Computed values

Task: estimate the LDA result for wurtzite CdS (P63mc) (+2.4% biaxial strain in the (11-20) plane).
Answer: hole mass (harmonic mean over directions) 0.285 m_e, energy relative to the unstrained cell 7.348 meV/atom and mean in-plane stress, positive in tension 2.204 GPa
Experiment gives unstrained CdS (wurtzite, P63mc) a hole mass of 0.8 m_e.

Task: estimate the PBE result for O4 Si1 Ti1 (No. 82) (remark: doubtful).
Answer: hole mass (harmonic mean over directions) 1.550 m_e

Q: What does LDA give for Ga1 Ge1 K1 O4 (No. 173) (remark: doubtful)?
A: The hole mass (harmonic mean over directions) is 2.318 m_e.

Q: What does PBE+D3(BJ) give for O4 S1 Zn2 (No. 13) (under biaxial strain of -0.75% in the (001) plane)?
A: The hole mass (harmonic mean over directions) is 0.668 m_e, the energy relative to the unstrained cell is 0.384 meV/atom and the mean in-plane stress, positive in tension is -0.588 GPa.

Q: What does SCAN give for Al1 La1 O6 Sn1 Ti1 (No. 216) (+2% [111] uniaxial strain, lateral dimensions fixed) (remark: doubtful)?
A: The hole mass (harmonic mean over directions) is 0.989 m_e.

Q: What does rev-vdW-DF2 give for As2 O2 Te1 (No. 160) (remark: doubtful: the gap is so narrow that the bands may be inverted)?
A: The hole mass (harmonic mean over directions) is 0.160 m_e.

Q: What does GFN1-xTB (tight binding) give for ordered Sn0.125Si0.875C (No. 8) (shear strain of +4.5% between the [001] and [010] directions)?
A: The hole mass (harmonic mean over directions) is 1.158 m_e, the energy relative to the unstrained cell is 9.125 meV/atom and the shear stress is 5.649 GPa.

Q: What does LDA give for Bi4S3Te3 (Cm) (+2.4% biaxial strain in the (100) plane)?
A: The hole mass (harmonic mean over directions) is 0.495 m_e.